vdW-DF3-opt1 run on HfPt2S6 (space group R-3), 2D sheet, 1-layer finished: hole effective mass mh* harmonically averaged over directions = 2.599 m_0
PET-OMat-S (machine-learned potential) run on Cd6Te4SSe (space group Cm) finished: volume per atom = 33 Å³/atom
r2SCAN+rVV10 run on RhCoAl2 (space group Fm-3m), gallium substituting for cobalt (Ga_{Co}), on 1 of 8 sublattice sites finished: substitution energy E_sub = 2.1 eV
PET-OMAD-S (machine-learned potential) run on Y3RhAlIn2Ge2 (space group Ama2) finished: polycrystalline transverse sound velocity = 2.677 km/s, Debye characteristic temperature from elastic data = 322.8 K
HSE12s run on tin sesquiselenide (space group P-3m1), 2D sheet, 1-layer (remark: doubtful: the k-mesh, or the interpolation on it, may be too coarse) finished: near-Fermi-level density of states (DOS, window half-width ≈ 0.2 eV) = 0.262 states/eV per atom
PBEsol+DMFT run on stannite-type CZGeS, titanium substituting for zinc (Ti_{Zn}), on 1 of 5 sublattice sites finished: max. long-lived d moment (PM state) = 1.748 Bohr magnetons, highest instantaneous on-site magnetic moment of the d electrons = 2.093 Bohr magnetons
DFT (PBEsol) run on LiTiFePt (space group F-43m), (110)-oriented surface, 8.3 Å slab finished: magnetization M = 0.3 μB per atom
HSE06+D3 run on HfZrS4 (space group C2/c) finished: calculated band gap Eg = 1.9 eV
hybrid DFT (HSE06) run on Sr2La4Sn3O2 (space group I4/mmm), (101) surface, 9.7 Å film finished: ionization energy = 2.6 eV
PBEsol+DMFT run on ZrTiAg (space group Cm) finished: max. long-lived d moment (PM state) = 0.124 Bohr magnetons, highest instantaneous on-site magnetic moment of the d electrons = 1.663 Bohr magnetons, quasi-particle mass in units of the bare band mass = 1.112
rMS-RPBEl run on LaCu2GaSn (space group P4/nmm), (100)-oriented surface, 10.9 Å slab finished: near-Fermi-level density of states (DOS, window half-width ≈ 0.2 eV) = 0.608 states/eV per atom
r2SCAN+rVV10 run on Cu2SnCl6 (space group R-3), 2D sheet, 1-layer finished: hole effective mass mh* harmonically averaged over directions = 2.291 m_0
GAM run on Sc3Rh7P4 (space group C2/m), neutral Sc vacancy (14-fold site), 28-atom cell finished: near-Fermi-level density of states (DOS, window half-width ≈ 0.4 eV) = 0.543 states/eV per atom
DFT (PBEsol) run on Ti2CrTa3C6 (space group C2/m) finished: near-Fermi-level density of states (DOS, window half-width ≈ 0.4 eV) = 0.361 states/eV per atom, spin polarization near the Fermi level = 10.98 %, maximum local spin moment = 1.434 Bohr magnetons
rev-vdW-DF2 run on GeB2O3F2 (space group Cm) finished: volume per atom = 10 Å³/atom
HSE06+D3(BJ) run on HfZr2Se2Te4 (space group P1), I substituting for Te (site 1 of 4), 1 in 16 (remark: doubtful: it includes the strain energy of another functional's geometry) finished: substitution energy E_sub = -0.4 eV
hybrid DFT (HSE06) run on TiMo7N8 (space group P-6m2) finished: near-Fermi-level density of states (DOS, window half-width ≈ 0.4 eV) = 0.319 states/eV per atom
DFT (r2SCAN) run on Ti2IrSi2 (space group P4/mbm) finished: volume per atom = 15 Å³/atom
mBEEF run on Y3AsS2 (space group Immm), (100) surface, 3.9 Å film finished: near-Fermi-level density of states (DOS, window half-width ≈ 0.2 eV) = 0.852 states/eV per atom
hybrid DFT (HSE06) run on indium gallium zinc oxide (space group R3m), iridium substituting for gallium (Ir_{Ga}), on 1 of 4 sublattice sites (remark: doubtful: it includes the strain energy of another functional's geometry) finished: substitution energy E_sub = 5.7 eV
DFT (r2SCAN) run on Ca2Ga7Ge (space group P-4m2), neutral calcium monovacancy (V_{Ca}), supercell size: 30 atoms, reference: pure elements (remark: doubtful) finished: defect formation energy = 2.2 eV
ωB97X run on SrPbHf2O6 (space group Imm2), neutral O vacancy (site 1 of 3), 30-atom cell (remark: doubtful) finished: calculated width of the largest electronic gap close to EF = 5.554 eV
PET-OMAD-S (machine-learned potential) run on Mg3Y4Bi (space group R-3m) finished: volume per atom = 27 Å³/atom
hybrid DFT (HSE06) run on trilithium arsenide (space group P63/mmc), (0001)-oriented surface, 11.7 Å slab finished: calculated lowest direct bandgap = 1.914 eV
SCAN run on Hf2Zr6ON (space group Fm-3m) finished: volume per atom = 19 Å³/atom
AM05 run on BeSb2 (space group C2/c), Pb substituting for Sb (site 4 of 5), 2.08% Pb finished: calculated energy gap between occupied and unoccupied states = 0.000 eV
DFT (LDA) run on YScB4 (space group P6/mmm), neutral Y vacancy, 24-atom cell, from the pure elements (remark: doubtful: it includes the strain energy of another functional's geometry) finished: defect formation energy = 4.9 eV
DFT (PBEsol) run on K2Al2As2O (space group P-1) finished: volume per atom = 22 Å³/atom
mBEEF run on Pd5Cu2Sb (space group Fmmm) finished: near-Fermi-level density of states (DOS, window half-width ≈ 0.4 eV) = 0.511 states/eV per atom
DFT (r2SCAN) run on Ga3PAs2 (space group C222) finished: unit-cell parameter a = 5.593 angstrom, b lattice parameter = 16.78 angstrom, c lattice constant = 5.595 angstrom
DFT (PBEsol) run on GaAl3N2P2 (space group P3m1), (11-20)-oriented surface, 5.2 Å slab finished: ionization energy = 5.4 eV
DFT (r2SCAN) run on Y4Ni2InSn4 (space group P-1), neutral tin monovacancy (V_{Sn}) (3-fold site), supercell size: 33 atoms, reference: pure elements finished: defect formation energy = 3.0 eV